DFT results

Calculations on the reaction HF(g) → HF(surface, split or whole) on HF/β-Si₃N₄(0001) (adsorbed amount 4.0 nm⁻², surface groups before adsorption: 6.0 F/nm² and 6.0 NH/nm²) (1.50 nm² cell) with (RPA+rSE)@PBEsol//r²SCAN+rVV10 (remark: not checked against measurements; a rebuilt layer, which a real surface needn't reach) yield a mean reaction energy between zero coverage and this coverage of -0.94 eV.

Calculations on the reaction HF(g) → F(surface) + 1/2 H2(g) on bare Cu(110) following fluorine adsorption, 11.2 × 10¹⁴ cm⁻² F added (0.72 nm² cell) with rev-vdW-DF2//r²SCAN+rVV10 (remark: r2SCAN+rVV10 missed its lab check; a rebuilt layer, which a real surface needn't reach) yield a mean reaction energy between zero coverage and this coverage of -0.09 eV.

Calculations on the reaction 1/2 Cl2(g) → Cl(surface) on Mo(110) precovered with 0.5 ML O in threefold hollow sites (2×1), with 14.3 Cl/nm² then adsorbed (1.12 nm² cell) with rev-vdW-DF2//r²SCAN+rVV10 (remark: r2SCAN+rVV10 missed its lab check; a rebuilt layer, which a real surface needn't reach) yield a mean reaction energy between zero coverage and this coverage of -1.43 eV and a mean energy change of the reaction on going from 10.7 nm⁻² to this coverage of -1.07 eV.

With RPBE//r²SCAN+rVV10, we obtain for the reaction HF(g) → HF(surface, split or whole) on fluorinated m-ZrO₂(001), with 7.5 bridging F per nm², after adsorbing 3.7 HF per nm² (1.07 nm² cell) (remark: not checked against measurements) a mean reaction energy between zero coverage and this coverage of -0.89 eV and a mean energy change of the reaction on going from 1.9 nm⁻² to this coverage of -0.88 eV.

With (RPA+rSE)@PBEsol//r²SCAN+rVV10, we obtain for the reaction HF(g) → HF(surface, split or whole) on initially bare Si(100), with buckled dimers (p(2×2)), after adsorbing 3.4 HF per nm² (1.18 nm² cell) (remark: r2SCAN+rVV10 missed its lab check on metals) a mean reaction energy between zero coverage and this coverage of -3.19 eV.

Calculations on the reaction 1/2 H2(g) → H(surface) on bare Pt(111) following hydrogen adsorption, 5.0 × 10¹⁴ cm⁻² H added (0.80 nm² cell) with r²SCAN+rVV10 (remark: this method missed its lab check; r2SCAN+rVV10's magnetism here may be an artefact) yield a mean reaction energy between zero coverage and this coverage of -0.56 eV and a mean energy change of the reaction on going from 3.7 nm⁻² to this coverage of -0.54 eV.

Calculations on the reaction OH(surface) + 1/2 Cl2(g) → Cl(surface) + 1/2 O2(g) + 1/2 H2(g) on rearranged form of amorphous Al2O3 with OH, after replacing 1.8 OH per nm² by Cl (1.11 nm² cell) with HSE06//r²SCAN+rVV10 (remark: not checked against measurements; a rebuilt layer, which a real surface needn't reach; one patch of a glass that a learned potential made) yield a mean reaction energy between zero coverage and this coverage of 1.30 eV.

Calculations on the reaction OH(surface) + 1/2 Br2(g) → Br(surface) + 1/2 O2(g) + 1/2 H2(g) on anatase TiO₂(001) with 4.7 terminal OH nm⁻², after Br substitution of 1.6 OH nm⁻² (1.28 nm² cell) with rev-vdW-DF2//r²SCAN+rVV10 (remark: not checked against measurements; a rebuilt layer, which a real surface needn't reach) yield a mean reaction energy between zero coverage and this coverage of 1.89 eV.

Calculations on the reaction HI(g) → I(surface) + 1/2 H2(g) on initially bare Al(111), after adsorbing 3.6 I per nm² (0.83 nm² cell) with rev-vdW-DF2//r²SCAN+rVV10 (remark: r2SCAN+rVV10 missed its lab check) yield a mean reaction energy between zero coverage and this coverage of -1.39 eV.

Calculations on the reaction HF(g) → F(surface) + 1/2 H2(g) on F/RuAl(110) with 4.0 F atoms nm⁻² adsorbed on the originally clean surface (1.00 nm² cell) with rev-vdW-DF2//r²SCAN+rVV10 (remark: r2SCAN+rVV10 missed its lab check; a rebuilt layer, which a real surface needn't reach; r2SCAN+rVV10's magnetism here may be an artefact) yield a mean reaction energy between zero coverage and this coverage of -1.04 eV.

With rev-vdW-DF2//r²SCAN+rVV10, we obtain for the reaction O(g) → O(surface) on bare Ru(0001) following oxygen adsorption, 1.3 × 10¹⁴ cm⁻² O added (0.76 nm² cell) (remark: r2SCAN+rVV10 missed its lab check) a mean reaction energy between zero coverage and this coverage of -6.20 eV.

With rev-vdW-DF2//r²SCAN+rVV10, we obtain for the reaction Cl(g) → Cl(surface) on initially bare Ag(111), after adsorbing 4.6 Cl per nm² (0.86 nm² cell) (remark: r2SCAN+rVV10 missed its lab check) a mean reaction energy between zero coverage and this coverage of -3.09 eV.

With HSE06//r²SCAN+rVV10, we obtain for the reaction H(surface) + 1/2 F2(g) → F(surface) + 1/2 H2(g) on Si₀.₅Ge₀.₅(100)-2×1 with one H per dimer atom, post-replacement of 6.5 H/nm² with F (1.23 nm² cell) (remark: r2SCAN+rVV10 missed its lab check on metals; a rebuilt layer, which a real surface needn't reach; one random arrangement of the alloy) a mean reaction energy between zero coverage and this coverage of -3.50 eV.

Calculations on the reaction O(surface) + 2 HF(g) → 2 F(surface) + H2O(g) on fluorinated ZnO(10-10) (wurtzite, rearranged, with F) following O → 2 F substitution at 2.2 sites/nm² (1.34 nm² cell) with HSE06//r²SCAN+rVV10 (remark: not checked against measurements; a rebuilt layer, which a real surface needn't reach) yield a mean reaction energy between zero coverage and this coverage of -1.26 eV and a mean energy change of the reaction on going from 1.5 nm⁻² to this coverage of -1.03 eV.

With HSE06//r²SCAN+rVV10, we obtain for the reaction OH(surface) + 1/2 Cl2(g) → Cl(surface) + 1/2 O2(g) + 1/2 H2(g) on hydroxylated monoclinic HfO2(001), with 7.6 bridging OH per nm², after replacing 1.9 OH per nm² by Cl (1.05 nm² cell) (remark: not checked against measurements) a mean reaction energy between zero coverage and this coverage of 1.55 eV.

With r²SCAN+rVV10, we obtain for the reaction Br(g) → Br(surface) on bare Ir(111) following bromine adsorption, 11.8 × 10¹⁴ cm⁻² Br added (0.76 nm² cell) (remark: this method missed its lab check; a rebuilt layer, which a real surface needn't reach) a mean reaction energy between zero coverage and this coverage of -2.46 eV.